Simulation summary

Formula	Case	Functional	Remark	Result
α-cristobalite SiO2(101) with 4.9 single silanols per nm²	reaction O-H* + Al(OiPr)3 → O-Al(OiPr)2* + iPrOH (first ligand exchange), 1.63 nm² cell	transition-state theory on r²SCAN+rVV10	this method missed its lab check on barriers; the products lie above the transition state	log10(k/s⁻¹) from the adsorbed state at 100 °C 11.8; log10(k/s⁻¹) from the adsorbed state at 200 °C 12.0; log10(k/s⁻¹) from the adsorbed state at 300 °C 12.0; log10(k/s⁻¹) from the adsorbed state at 400 °C 12.1
(001)-(2×1) surface of Si with a Ge surface layer one atom thick, clean away from the reaction site	reaction SiH2CH3* → SiH(CH3)* + H* (decomposition of an adsorbed fragment; the group's H moves to a surface Ge atom that is three or more bonds from its site, and its Si atom bonds to a surface Ge atom that is two bonds from its site) at the two atoms of one dimer (Ge-SiH2CH3 and Ge-H), 2.36 nm² surface cell	transition-state theory on RPBE//r²SCAN+rVV10	r2SCAN+rVV10 missed its lab check on barriers; a state with two lone dangling bonds may have a lower, spin-polarized form; the reference surface relaxed to a lower form; the saddle may be that of another motion	decadic logarithm of the kinetic constant for passing over the barrier, k in s⁻¹, at 400 °C 1.8; decadic logarithm of the kinetic constant for passing over the barrier, k in s⁻¹, at 600 °C 4.3
β-phase Si3N4 (0001) surface functionalized with NH2 at 6.0 groups/nm² and NH at 6.0 groups/nm²	etch step (*N)ZrF3 + HF(g) → *NH + ZrF4(g) (HF breaking the last Zr-N back bond; once the site has reacted with 2 HF; Zr in place of the reacting Si atom; the site also has a dative bond to *NH2), 1.50 nm² surface cell	transition-state theory on RPBE//r²SCAN+rVV10	r2SCAN+rVV10 missed its lab check on barriers	log10(k/s⁻¹) for barrier crossing from the adsorbed state at 25 °C -6.2; log10(k/s⁻¹) for barrier crossing from the adsorbed state at 250 °C 1.9; log10(k/s⁻¹) for barrier crossing from the adsorbed state at 600 °C 6.2
Si(111) with a single bromine atom chemisorbed on each first-layer silicon atom	etch step (*Si)3SiBr + H2O(g) + H2O(g) → (*Si)3Si(OH) + HBr(g) + H2O(g) (H2O replacing Br, with a second H2O as the proton's relay), 1.15 nm² surface cell	transition-state theory on HSE06-D3(BJ)//r²SCAN+rVV10	r2SCAN+rVV10 missed its lab check on barriers	log10(k/s⁻¹) for barrier crossing from the adsorbed state at 25 °C -18.6; log10(k/s⁻¹) for barrier crossing from the adsorbed state at 250 °C -7.5; log10(k/s⁻¹) for barrier crossing from the adsorbed state at 600 °C -1.7